First-principles data

With optPBE-vdW, we obtain for tetragonal MoRu2IrAl2 in I4mm a computed band gap of 0.00 eV.

Calculations on MgYScHfO6 in R3 (-3.6% biaxial strain in the (0001) plane) with DFT (LDA) yield a computed band gap of 4.48 eV.